Simulation summary

The band of the O-H stretch of weakly hydrogen-bonded OH bonded to Si (the lower in wavenumber of 2 such; 2 modes per cell) at the reacting site before the step O-H* + SiMe2(NMe2)2 → O-SiMe(NMe2)2* + CH4 on α-cristobalite SiO2(101) with a single-silanol density of 4.9 nm⁻² (A_cell = 1.6 nm²) was studied in GGA-PBEsol (remark: not checked against measurements; rough, from few k-points), where its absolute IR intensity A per cell (E ∥ surface, both directions summed) equals 1100 km/mol. Ag diffusion along the Σ3 (111)[1-10] symmetric tilt grain boundary in fcc Cu was studied in r²SCAN (remark: this method missed its lab check), where its ΔE_seg (reference: most stable solute site in bulk Cu, negative = segregation favored) equals 0.00 eV. Within r2SCAN+rVV10, Ba4Hf3O10 in the Ruddlesden-Popper structure ((001)-oriented film under 0% biaxial strain, space group I4/mmm, axes of the ideal Ruddlesden-Popper cell with a ≤ b) (remark: not checked against measurements) is found to have an a-axis length of 4.162 angstrom, a b of 4.162 angstrom, a c of 30.063 angstrom, a V/f.u. of 260.41 Å^3 and a mean bridging-anion bond angle between neighbouring octahedra of 179.3 deg. Within TASK on r2SCAN geometries, GaSb (F-43m) with Be on 3.12% of the Ga sites (5.5×10²⁰ cm⁻³) (periodic array of neutral dopants, at the undoped r2SCAN+rVV10 lattice, no spin-orbit coupling) (remark: not checked against measurements) is found to have an E_VBM − E_F (pristine host, rigid bands, equal hole concentration) of 0.272 eV and a D(E_F) for rigid bands of the pure host at matched hole density of 3.2e+21 per eV per cm³. Within RPBE//rev-vdW-DF2, the reaction SiH2Cl2* → SiH2Cl* + Cl* on Si-terminated IrSi(011) (axes b < a < c) precovered with 2.5 CH2CHCH2 per nm² (1.57 nm² cell) (remark: DFT didn't follow the whole path; the reactant is unbound in this method, so this means little) is found to have an E_a from the adsorbed reactant of 1.16 eV. Within r²SCAN, an O atom (bonded to 1 Ga and 2 Zn; to 2 Ga and 1 Zn without the defect; 2.36 Å from the defect) at interstitial H (charge -1; as a hydroxyl; nearest metals Ga at 2.5 Å, Zn at 2.6 Å, Zn at 2.8 Å, Zn at 2.8 Å and Ga at 3.1 Å) in non-crystalline Ga-Zn oxide of metal composition Ga:Zn = 1:1 (remark: not checked against measurements; a learned potential made the glass; metals trap two of the electrons; includes a lasting rearrangement of the glass; without the cell's charged background, about 0.2 eV higher per unit of positive charge; with the core hole its sign may differ) is found to have an O 1s XPS binding energy shift (initial-state approximation) referenced to the mean of all O sites in the defect-free film of -0.52 eV and an O 1s binding energy shift without final-state effects, relative to the same atom in the absence of the defect of -0.35 eV. The ligand transfer Cl* + CF3COOH → CF3COO* + HCl, which hands CF3COO to a top Hf atom (originally bonded to 4 O and 3 Cl) on Cl-covered monoclinic HfO2(-111), 9.2 Cl atoms/nm² (A = 1.31 nm² per surface cell) was studied in RPBE//r2SCAN+rVV10 (remark: r2SCAN+rVV10 missed its lab check on barriers; a far lower form of the product probably exists; a lower path may exist; includes the strain of a crowded layer), where its reverse activation energy from the adsorbed products equals 0.77 eV. Within HSE, a substitutional Mn impurity at the Ti site (Mn_{Ti}) in anatase titania (μ_tot(q = +1) = 2 μB, μ_tot(q = 0) = 3 μB) (remark: the same atoms are lower as another defect; the spin is unsure; may be a broken-symmetry spin state) is found to have a generalised configuration coordinate offset ΔQ between the +1 and 0 charge states of 2.37 amu^½ Å and a largest atom displacement on changing charge state, +1/0 of 0.24 angstrom.